Simulation summary

Nb diffusion along the Σ5 (210)[001] symmetric tilt grain boundary in fcc Ir; DFT (PBEsol) (remark: the same calculation in r2SCAN missed its lab check); substitutional Nb energy relative to the most stable Nb site there 0.00 eV; relative stability of the Nb_Ir–V_Ir pair (energy above the most stable Nb state there) 1.19 eV; relative energy of the Nb interstitial or interstitialcy, referenced to the most stable Nb state there 1.74 eV